Simulation summary

## Ni2Al3 (#164), Al-site Zn (Zn(Al)), the lowest of the inequivalent sites
DFT-r2SCAN results
Bader charge of Zn: -0.03 e
magnetic moment of Zn: 0 μB
relaxation volume: -0.4 Å³
shortest Zn-Ni distance: 2.45 Å
shortest Zn-Al distance: 2.67 Å

## a Si vacancy near the interface of pseudomorphic Si0.5Ge0.5 on Si(001), 4.8 Å into the Si from interface 1, at a site bonded to 4 Si, Fermi level at the VBM of Si0.5Ge0.5, against Si
HISS results
remark: one site in one model; a nearby site is lower; a lower state of another sort isn't counted; not checked against measurements
formation energy (charge +2): 5.24 eV